Calculated properties

| Crystal | Space group | System | Functional | Remark | Result | experiment |
|---|---|---|---|---|---|---|
| rhombohedral WSnAg2S6 | R3 | - | r2SCAN meta-GGA | doubtful | density of states within about 0.2 eV of the Fermi level 0.188 states/eV per atom | - |
| orthorhombic NbWO4 | Cmmm | +4.5% equibiaxial strain in (001), other strain components zero | rev-vdW-DF2 | - | density of states within about 0.2 eV of the Fermi level 0.544 states/eV per atom; energy relative to the unstrained cell 84.61 meV/atom; mean in-plane stress, positive in tension 23.51 GPa | - |
| monoclinic ReMoSe4 | Cm | - | DFT-LDA | - | density of states within about 0.2 eV of the Fermi level 0.456 states/eV per atom | - |
| AgAsSe2 | R-3m | at 0.5 GPa | PW91 | - | density of states within about 0.2 eV of the Fermi level 0.111 states/eV per atom | - |
| hexagonal AgLa3 | P63/mmc | - | DFT (PBEsol) | - | density of states within about 0.2 eV of the Fermi level 1.288 states/eV per atom | - |
| WC-type MoN | - | - | DFT (PBE) | - | density of states within about 0.2 eV of the Fermi level 0.560 states/eV per atom; mean Fermi velocity 6.116 10⁵ m/s | - |
| orthorhombic NbTa2HfN4 | Cmmm | - | DFT (PBEsol) | - | density of states within about 0.2 eV of the Fermi level 0.383 states/eV per atom | - |
| hexagonal MoZrN2 | P-6m2 | - | DFT-LDA | - | density of states within about 0.2 eV of the Fermi level 0.412 states/eV per atom; mean Fermi velocity 4.465 10⁵ m/s | - |
| rock-salt InP | Fm-3m | - | DFT (PBE) | - | density of states within about 0.2 eV of the Fermi level 0.556 states/eV per atom; mean Fermi velocity 7.052 10⁵ m/s; shear modulus (Hill average) 35.34 GPa; Young's modulus (Hill average) 91.52 GPa; energy relative to the wurtzite structure 237.8 meV/atom; Poisson's ratio (Hill average) 0.295 | InP (F-43m): shear modulus 34 GPa, Young's modulus 89 GPa, Poisson's ratio 0.36 |
| rhombohedral AlPSe3 | R-3 | - | rev-vdW-DF2 | - | density of states within about 0.2 eV of the Fermi level 0.550 states/eV per atom | - |
| hexagonal Tl3Hf4 | P6/mmm | - | r2SCAN meta-GGA | - | density of states within about 0.2 eV of the Fermi level 0.255 states/eV per atom | - |
| MgAgAs-type NiErSb | - | - | DFT (PBE) | doubtful | density of states within about 0.2 eV of the Fermi level 5.635 states/eV per atom; spin polarisation near the Fermi level -95.35 % | - |
| WMo2 | P-3m1 | +3% uniaxial strain along [0001] | DFT (PBE) | - | density of states within about 0.2 eV of the Fermi level 0.578 states/eV per atom; mean Fermi velocity 7.212 10⁵ m/s; uniaxial stress, positive in tension 8.070 GPa | - |
| HfVN2 | P-6m2 | - | DFT (PBE) | - | density of states within about 0.2 eV of the Fermi level 0.502 states/eV per atom; mean Fermi velocity 2.918 10⁵ m/s | - |
| tetragonal CuCoTi2 | P4/mmm | - | vdW-DF-C09 | - | density of states within about 0.2 eV of the Fermi level 1.291 states/eV per atom; mean Fermi velocity 2.379 10⁵ m/s; largest spin moment on one atom 0.001 μB | - |
| hexagonal Hf3As2S3 | P-62m | - | DFT (PBE) | - | density of states within about 0.2 eV of the Fermi level 0.154 states/eV per atom | - |